Compound, Symmetry, System, Theory, Result
Zn4MgHf, No. 51, (001) in-plane biaxial strain of +0.75%, PBE, average volume per atom 16.7 Å³ per atom
AlGaPSb, No. 25, -, PBE, formation energy per atom -0.27 eV/atom
ordered Al0.5Ga0.5N, No. 156, -, GW (G₀W₀@PBEsol), theoretical minimum direct band gap 4.077 eV
ordered HgS0.5Se0.5, No. 156, "ε_biax = -2.25% in the (0001) plane, all other strains zero", PET-OMat-S (machine-learned potential), E_strain 9.573 meV/atom; half-trace of the in-plane stress tensor (compression negative) -2.484 GPa